Computed values

MgP2O6 [C2/c], NM calculation / r2SCAN meta-GGA / volume per atom: 11 A^3/atom
ErPdCu4 [F-43m] / r2SCAN meta-GGA / volume per atom: 14 A^3/atom
TiSn2 [Fddd] / r2SCAN meta-GGA / volume per atom: 22 A^3/atom
Na8Hf(SO4)6 [P-3] / r2SCAN+rVV10 / volume per atom: 14 A^3/atom
BeZn2Si3As6 [Fdd2] / r2SCAN meta-GGA / volume per atom: 21 A^3/atom
In13Ga14Sn2P27 [R3] / r2SCANh / volume per atom: 23 A^3/atom
SrCa2GeS4 [P3m1] / r2SCAN meta-GGA / volume per atom: 24 A^3/atom
GaNbSi2N4 [P-6m2] / r2SCAN meta-GGA / volume per atom: 12 A^3/atom